DFT results

| formula | space group | method | remark | result |
|---|---|---|---|---|
| ZnInMn6N2 | P4/mmm | DFT (LDA) | doubtful | net magnetic moment 0.60 μB per atom |
| La2RuAlO6 | P4/mmm | WC | - | density of states within about 0.2 eV of the Fermi level 0.353 states/eV per atom |